- Al(CH3CH(CH2)CH3)* dissociating to Al* + CH3CH(CH2)CH3* on NiAl(110) terminated by both Al and Ni: harmonic transition-state theory on r2SCAN+rVV10//rev-vdW-DF2 (remark: the same calculation in rev-vdW-DF2 missed its lab check on barriers; the saddle has no imaginary mode on a rigid slab) decadic logarithm of the forward rate coefficient in s⁻¹ at 200 °C -4.9, decadic logarithm of the forward rate coefficient in s⁻¹ at 300 °C -2.0, decadic logarithm of the forward rate coefficient in s⁻¹ at 400 °C 0.1, common logarithm of the rate constant of the back reaction in s⁻¹ per site, at 300 °C and unit coverages 10.0
- bare Ru(0001), ordered monolayer of the carboxylic acid C9H18O2 (R-COOH → RCOO* + ½ H2, R = octyl), 4.54 molecules per nm², 2 per cell: optB88-vdW on rev-vdW-DF2 geometries (remark: this kind of calculation missed its lab check; such changes were mostly too negative; noisy by about 0.05 eV) work function change upon coating -1.47 eV